First-principles data

1. elpasolite Rb2KCrF6: GGA-PBE energy of formation -2.82 eV/atom
2. Ba2PtAuAs2 (P-6m2), (11-20) surface, 6.7 Å film: GGA-PBE density of states within about 0.2 eV of the Fermi level 0.769 states/eV per atom